With WC, we obtain for a neutral N interstitial in Mn6CN2 in P-31m (27-atom cell, from the pure elements) (remark: doubtful: it includes the strain energy of another functional's geometry) a defect formation enthalpy ΔHf of -0.5 eV.